Formula; Space group; System; Theory; Volume per atom [Å3/atom]
WAs; I4_1md; -; rMS-RPBEl; 16
InNi3; I4/mmm; -; DFT (r2SCAN); 13
Mo3WSe3Te5; P3m1; -3% isotropic strain within the (0001) plane; rev-vdW-DF2; 22
GaInAg2Sr12; Cmmm; -; DFT (PBEsol); 40
BiTh; R-3m; -; SOGGA11; 29
Sn5Ge3O8; I4mm; -; DFT (r2SCAN); 16
AlSc5; P-62m; -; PET-MAD-S 1.6 (machine-learned potential); 23
Be4Cd2Se3Te3; P3m1; +2.4% isotropic strain within the (0001) plane; PET-OMAD-S (machine-learned potential); 24